DFT results

With HSE06 hybrid DFT, we obtain for orthorhombic LaSi [Cmcm, no. 63] an E_f of -0.84 eV per atom. Measurements on LaSi (Pnma) find a formation enthalpy of -130 kJ/mol (298 K).
Calculations on orthorhombic YNiAl3(010) [Pnma, no. 62] (8.0 Å thick layer) with r2SCAN+rVV10 yield an electron work function of 4.15 eV.
Calculations on a Sc substitutional on Nb (Sc_Nb) in hexagonal Nb3Te4 [P6_3/m, no. 176] (with 16.7% scandium) with r2SCAN meta-GGA yield an electronic density of states near the Fermi level (within about 0.4 eV) of 0.438 states/eV per atom.
With MS1, we obtain for a (100) film of CaScTaIr2 (about 9 Å thick, with Rh for the outermost Ir) an electronic density of states near the Fermi level (within about 0.2 eV) of 0.708 states/eV per atom, a spin polarization around the Fermi energy of 8.59 % and a largest single-site spin moment (m_max) of 0.348 μ_B.
Calculations on an ultrathin sheet of monoclinic W2S3Te [C2/m, no. 12] (number of layers: 1) with rev-vdW-DF2 (remark: doubtful) yield an ionization potential of 6.02 eV.
Calculations on Ru4IrPtNi2Al8 [Fmm2] with mBEEF yield a volume of 12.8 Å³ per atom.
Calculations on orthorhombic Ba3Sr2Ca(100) [Cmmm, no. 65] (6.6 Å thick layer) with DFT (PBEsol) yield a surface energy σ of 0.37 J m⁻².
Calculations on tetragonal HfTiNiSi2(100) [I-4m2, no. 119] (7.6 Å thick layer) with r2SCAN meta-GGA yield an average nearest-neighbour interatomic distance of 2.445 Å, a film thickness (nucleus to nucleus) of 6.346 Å and a min. internuclear distance of 2.318 Å.
Calculations on the (110) surface of BaY2Ag3 [P4/mmm] (7.9 Å film) with r2SCAN+rVV10 (remark: doubtful: it includes the strain energy of another functional's geometry) yield a surface energy σ of 0.98 J m⁻².
With vdW-DF3-opt2, we obtain for monoclinic Y6AsN2S2 [C2/m, no. 12] an electronic density of states near the Fermi level (within about 0.4 eV) of 0.386 states/eV per atom.
Calculations on a sheet of ZrPtSe2Te2 [Cm] (2 layers) with rev-vdW-DF2 (remark: doubtful) yield an electron work function of 5.04 eV.
With PBEsol+DMFT, we obtain for a Pt substitutional on Ni (Pt_Ni) (site 2 of 2) in orthorhombic Ni3V2O8 [Cmce, no. 64] (1 in every 6 substituted) a long-time d-shell moment in the paramagnet (maximum over sites) of 1.846 μ_B and a largest instantaneous d-shell magnetic moment of 1.894 μ_B.
Calculations on rhombohedral Ca2LaN2(11-20) [R-3m, no. 166] (3.7 Å thick layer) with r2SCAN+SOC yield an electron work function of 1.82 eV.
Calculations on triclinic Pd8Cd3Ga [P1, no. 1] with DFT (PBEsol) yield an E_f of -0.40 eV per atom.
With HSE06 hybrid DFT, we obtain for Mg substituting for Hf in 1T-HfTe2 [P-3m1] (25% Mg) an electronic density of states near the Fermi level (within about 0.4 eV) of 0.400 states/eV per atom.
Calculations on a neutral Cu vacancy (6-fold site) in AuCu2 [P63/mmc] (36-atom cell) with DFT (PBEsol) yield an electronic density of states near the Fermi level (within about 0.4 eV) of 0.322 states/eV per atom.
Calculations on triclinic Cu2HPS4 [P1, no. 1] with PET-OMAD-S (machine-learned potential) yield an E_f of -0.28 eV per atom.
With DFT (PBEsol), we obtain for trigonal Zr2Ni4InGa(11-20) [P-3m1, no. 164] (10.4 Å thick layer) an electronic density of states near the Fermi level (within about 0.2 eV) of 0.772 states/eV per atom.
With HSE06 hybrid DFT, we obtain for monoclinic Ca2RhF8 [C2/m, no. 12] a magnetic moment of 0.09 μB/atom.
Calculations on a Mn substitutional on Zr (Mn_Zr) in monoclinic ZrGeO4 [C2/c, no. 15] (1 in every 4 substituted) with GW (G₀W₀@r2SCAN) yield a calculated widest gap in the density of states around E_F of 2.667 eV and a calculated occupied-unoccupied gap of 2.667 eV.
Calculations on monoclinic Sn3Pb3O8 [Pm, no. 6] with HSE06 hybrid DFT yield a median of the optical transition energies of 5.768 eV.
With r2SCAN meta-GGA, we obtain for a neutral Pt vacancy (site 2 of 4) in HfMn2Pt9 [P4/mmm] (24-atom cell) a mean radial shift ⟨Δr⟩ of the defect's first neighbours (negative if inward) of -0.035 Å and a maximum host-atom displacement of 0.100 Å.
Calculations on tetragonal Nb8Rh [I4/mmm, no. 139] with r2SCAN meta-GGA yield a volume of 17.5 Å³ per atom.
Calculations on an Y substitutional on Ba (Y_Ba) (site 3 of 4) in monoclinic Ba7In3O2 [P2/m, no. 10] (1 in every 14 substituted) with r2SCAN+D3(BJ)-ATM yield a substitution energy E_sub of -0.25 eV.
Calculations on an ultrathin sheet of orthorhombic Ge2Si3C5 [Imm2, no. 44] (2L) with rVV10 (remark: doubtful) yield an electron work function of 4.35 eV.
Calculations on tetragonal Zr2Ta2Rh [I4/mmm, no. 139] with BEEF-vdW yield an electronic density of states near the Fermi level (within about 0.2 eV) of 1.004 states/eV per atom.
With optB86b-vdW, we obtain for Sc4PtCu2Al [R-3m] an electronic density of states near the Fermi level (within about 0.4 eV) of 0.692 states/eV per atom.
Calculations on a Co substitutional on Mn (Co_Mn) in cubic CrMn2Si [Fm-3m, no. 225] (1 in every 16 substituted) with SevenNet-0 (machine-learned potential) yield a substitution energy E_sub of 0.03 eV.
With r2SCAN+rVV10, we obtain for a neutral O vacancy in Ba2LuIrO6 [Fm-3m] (30-atom cell) an electronic density of states near the Fermi level (within about 0.4 eV) of 0.285 states/eV per atom, a spin polarization around the Fermi energy of -86.87 %, a net spin magnetization integrated over the cell of 6 μ_B and a largest single-site spin moment (m_max) of 1.096 μ_B.
Calculations on monoclinic MgPb5Cu4In4 [C2/m, no. 12] with DFT (PBEsol) yield a volume of 22.5 Å³ per atom.
With MS-PBEl, we obtain for a Fe substitutional on Cu (Fe_Cu) in 3R β-CuCNS [R3m, no. 160] (1 in every 8 substituted) (remark: doubtful: it includes the strain energy of another functional's geometry) a substitution energy E_sub of 0.32 eV.
Calculations on PbGe3STe3 [Cm] with DFT (PBEsol) yield an E_f of -0.17 eV per atom.